Computed values

tetragonal MoCu (No. 123)
functional: SCAN
density of states within about 0.2 eV of the Fermi energy: 0.688 states/eV per atom
mean magnitude of the group velocity on the Fermi surface: 5.850 10⁵ m/s

hexagonal AuSe2 (No. 194)
functional: r2SCAN meta-GGA
ρλ along the c-axis: 10.46 10⁻¹⁶ Ω m²

monoclinic CuHgInTe3 (No. 8)
functional: DFT (PBEsol)
shear modulus (VRH average): 18.05 GPa
E_VRH: 48.06 GPa
Poisson's ratio (Voigt–Reuss–Hill average): 0.331
longitudinal acoustic velocity (polycrystalline average): 3.248 km s⁻¹
polycrystalline shear wave velocity: 1.633 km s⁻¹
elastic-constant Debye temperature T_D: 173.3 K

In2AuSn2 (P3m1)
functional: WC
density of states within about 0.2 eV of the Fermi energy: 0.428 states/eV per atom

monoclinic SrMgO4 (No. 5)
functional: r2SCAN+D3(BJ)-ATM
remark: without LO-TO splitting
highest optical phonon frequency at Γ: 880 1/cm

Zr3FeO (Pm-3m), on the lattice of Zr3TiO
functional: r2SCAN meta-GGA
magnetic moment per atom: 0.51 Bohr magnetons per atom

MgZrFe4 (F-43m)
functional: MACE-MPA-0 (machine-learned potential)
formation energy per atom: -0.15 eV/atom

tetragonal Rb2NaInF6 (No. 87)
functional: r2SCAN meta-GGA
remark: doubtful
hole effective mass m_h* harmonically averaged over directions: 3.350 m0
shear modulus (VRH average): 25.45 GPa
E_VRH: 64.11 GPa
elastic modulus C11: 76.99 GPa
elastic modulus C12: 32.85 GPa

Y2Sb (P4/nmm)
functional: optB88-vdW
formation energy per atom: -0.87 eV/atom

cubic ZrTaMo2 (No. 225)
functional: r2SCAN meta-GGA
mass density: 11.00 g cm⁻³
avg. NN distance r_NN: 2.833 Å
unit cell dimension a: 6.543 Å
⟨d⟩ from the Mo site to its 8 NNs: 2.833 Å

orthorhombic SrAuGa2Sn (No. 44)
functional: DFT (PBEsol)
volume per atom: 22.7 Å³ per atom

tetragonal Sc7AlN8 (No. 139)
functional: r2SCAN meta-GGA
volume per atom: 11.1 Å³ per atom

cubic Ca2FeH6 (No. 225)
functional: DFT-LDA
electron band mass: 0.95 m0

tetragonal Li2BeGeSe4 (No. 82)
functional: DFT-LDA
hole effective mass m_h* harmonically averaged over directions: 0.424 m0

GeSi7 (P-4m2), -4.5% uniaxial strain along [001]
functional: PET-OMAD-S (machine-learned potential)
volume per atom: 20.0 Å³ per atom

GaS (Pnnm), +2% uniaxial strain along [100]
functional: HSE06 hybrid DFT
computed E_g^dir: 2.849 eV
expt.: unstrained GaS (phase not stated): smallest direct gap = 3.05 eV (single crystal, 77 K)

cubic Mo6PtAg (No. 200)
functional: DFT (PBEsol)
volume per atom: 15.3 Å³ per atom

Ca3Bi2Se6 (R-3m)
functional: rVV10
electron band mass: 0.21 m0

cubic SrSnBr6 (No. 225)
functional: r2SCAN meta-GGA
softest optical mode frequency at q = 0 (negative if unstable): -34.57 1/cm

tetragonal TaCu2Al (No. 123), at the lattice parameters of TaRh2Al
functional: AM05
remark: doubtful
mean magnitude of the group velocity on the Fermi surface: 5.845 10⁵ m/s

rhombohedral Sn4S7Se (No. 160), under an applied pressure of 1.5 GPa
functional: SCAN
computed band gap: 1.20 eV

cubic TiPdCuGa (No. 216)
functional: r2SCAN+SOC
density of states within about 0.2 eV of the Fermi energy: 0.431 states/eV per atom

rhombohedral RbK2LaBr6 (No. 146), (0001)-plane biaxial strain: -1%
functional: r2SCAN+D3(BJ)
average ε_∞: 2.554
mean long-wavelength refractive index: 1.598
birefringence (n_e − n_o): 0.000

tetragonal Nb2WAu2 (No. 139)
functional: MACE-MPA-0 (machine-learned potential)
shear modulus (VRH average): 54.95 GPa
E_VRH: 147.4 GPa
elastic modulus C11: 248.3 GPa
elastic modulus C12: 154.1 GPa
elastic modulus C13: 134.8 GPa
elastic modulus C33: 145.6 GPa

Ca2V2O7 (P-1)
functional: r2SCAN meta-GGA
volume per atom: 13.2 Å³ per atom

C15 YbCo2, +3% (001) biaxial strain, out-of-plane dimension fixed
functional: r2SCAN meta-GGA
magnetic moment per atom: 1.01 Bohr magnetons per atom

orthorhombic CaMg2CdO4 (No. 65), (001)-plane biaxial strain: -1.5%
functional: r2SCAN+D3(BJ)-ATM
static k value: 26.2

Zr6Al2P (P-62m)
functional: r2SCAN meta-GGA
formation energy per atom: -0.68 eV/atom

GaAlNP (Pmc21)
functional: DFT-LDA
computed band gap: 0.17 eV

tetragonal AgIn3As2S2 (No. 115)
functional: rSCAN
volume per atom: 26.4 Å³ per atom

hexagonal RuCuAl2 (No. 186)
functional: HSE06 hybrid DFT
formation energy per atom: -0.37 eV/atom

tetragonal TaAs2 (No. 129)
functional: DFT (PBEsol)
density of states within about 0.2 eV of the Fermi energy: 0.351 states/eV per atom
directionally averaged bare plasma frequency: 4.819 eV
ħω_p,ab: 5.516 eV
c-axis Drude plasma frequency: 2.967 eV
direction-averaged resistivity scaling figure of merit (ρ_0λ): 14.71 10⁻¹⁶ Ω m²
in-plane ρλ product: 11.77 10⁻¹⁶ Ω m²